First-principles data

Cs2CdSiSe4 [C2/c], temperature: 300 by r2SCAN+rVV10 -> κL along c at 300 K (r2SCAN-BTE) 0.26 W/m·K
CuAsSe2 [Pnma], gap: HSE06, wavelength: 2000, height: 310 by r2SCAN+rVV10 with the gap of HSE06, with independent particles -> largest principal refractive index at 2000 nm 4.58
Ta5Ir3O [P63/mcm] by r2SCAN meta-GGA -> modulus of rigidity 102 GPa, Young modulus 275 GPa
Mg2ZnN2 [Ibca] by r2SCAN meta-GGA -> net spin moment 0.00 μB per atom
ordered NiTa0.25Nb0.75SbO6 [P2], gap: HSE06, wavelength: 193, period: 100, width: 30, height: 150 by Meep, on r2SCAN+U with the gap of HSE06 -> wire-grid ER (193 nm) 43.6 dB, WGP transmittance T at λ = 193 nm 27 %
Ca2Si5N8 [Cc] by r2SCAN meta-GGA -> enthalpy of formation -1.41 eV per atom
TaMo2 [I4/mmm], spin-orbit: if heavy by the Boltzmann equation for a metal (on r2SCAN's electron-phonon coupling, with PBEsol's spin-orbit correction) -> phonon-limited electrical resistivity at 300 K 4.45 micro-ohm cm, r2SCAN electron-phonon resistivity at 300 K in the lowest-resistivity direction, including any SOC correction 4.06 micro-ohm cm, resistivity anisotropy ρ_max/ρ_min (r2SCAN, with any spin-orbit correction) 1.35, r2SCAN electron mean free path at 300 K, including any spin-orbit correction 22.7 nm, τ_Drude (300 K, r2SCAN, SOC-corrected where applicable) 24.2 fs, electrical resistivity of a square nanowire 8 nm wide at 300 K (r2SCAN, with any SOC correction) 16.7 micro-ohm cm
Bi3Te4 [R-3m] by vdW-DF-cx -> average volume per atom 33.6 Å³/atom
CaGaC3 [P63/mmc] by r2SCAN meta-GGA -> electrical resistivity of a square nanowire 8 nm wide at 300 K (r2SCAN, with any SOC correction) 21.8 micro-ohm cm, τ_Drude (300 K, r2SCAN, SOC-corrected where applicable) 27.6 fs, r2SCAN Ziman electron-phonon resistivity at 77 K, SOC-corrected where applicable 1.57 micro-ohm cm, plasma frequency ωp (r²SCAN, with any spin-orbit correction) 3.86 eV, temperature coefficient of the phonon-limited resistivity at 300 K (r2SCAN, with any spin-orbit correction) 0.446 % per K, resistivity anisotropy ρ_max/ρ_min (r2SCAN, with any spin-orbit correction) 11.53
orthorhombic LaInO3 [Pnma] by r2SCAN meta-GGA -> net spin moment 0.00 μB per atom
CaGdTiMoO6 [P21] by r2SCAN+U -> theoretical density 6.04 g/cm^3, E_compound − E_competing phases 26 meV atom⁻¹
C40 NbSi2 by r2SCAN meta-GGA -> theoretical density 5.67 g/cm^3, cohesion energy 5.79 eV per atom, density of states at the Fermi level 0.34 per eV per atom; vs lab value: density = 5.45 g/cm³ (hexagonal)
Cs3TlI4 [Im-3m] by r2SCAN+rVV10 -> average volume per atom 44.3 Å³/atom
Cd2SiO4 [Fd-3m] by HSE06 hybrid DFT -> calculated energy band gap 2.88 eV
Ba2HgTe3 [Pnma] by r2SCAN meta-GGA -> theoretical density 6.20 g/cm^3, E_compound − E_competing phases 13 meV atom⁻¹, cohesion energy 3.36 eV per atom
Mg4Ta2WO12 [R-3] by r2SCAN meta-GGA -> net spin moment 0.00 μB per atom
CaCu2O4 [I41/a] by Boltzmann equation in the hybrid HSE06 -> relative coherence contribution to the lattice thermal conductivity at 300 K (BTE, HSE06) 2.40 %, ratio of largest to smallest principal lattice thermal conductivity at 300 K from the phonon Boltzmann equation at the HSE06 level 1.46, smallest eigenvalue of κ_lat (HSE06, phonon BTE, T = 300 K) 12.82 W/m·K, mean relative phonon linewidth at 300 K (HSE06) 1.0 %, κl,avg (HSE06, T = 300 K) 14.79 W/m·K
HfSe5 [Cmcm] by rev-vdW-DF2 -> enthalpy of formation -0.67 eV per atom
Zn4Si [P-3m1], non-spin-polarized by r2SCAN meta-GGA -> enthalpy of formation 0.13 eV per atom
GdCuO2 [R-3m], temperature: 300 by Boltzmann equation in PET-OMat, on a structure that the potential relaxed and DFT didn't (remark: without scattering by spins) -> Tr(κL)/3 at 300 K (BTE, ML interatomic potential) 14.50 W/m·K, highest principal lattice thermal conductivity at 300 K from the Peierls–Boltzmann equation with a machine-learned force field 17.32 W/m·K, phonon thermal conductivity κph in the direction where it is lowest, from the Boltzmann equation with an ML potential at 300 K 13.08 W/m·K, ratio of maximum to minimum directional lattice thermal conductivity at 300 K from the Boltzmann transport equation with a machine learning interatomic potential 1.32, direction-averaged LTC in the isotopically pure limit at 300 K (MLP-based phonon BTE) 14.68 W/m·K, lattice contribution to the a-axis thermal conductivity at 300 K (MLFF + BTE) 13.08 W/m·K
Sc8O7 [R-3m] by r2SCAN with the coupling to phonons -> γ (r2SCAN, with SOC correction if any) 34.46 mJ/(mol K²)
CsAgCuTaTe4 [Pma2] by r2SCAN meta-GGA -> average volume per atom 38.9 Å³/atom
Ag3Ir7S12 [P-31m], no spin by HSE06 hybrid DFT -> calculated energy band gap 1.17 eV
NaMo3Tc3Te3Se5 [R3] by HSE06 hybrid DFT -> calculated lowest direct bandgap 1.61 eV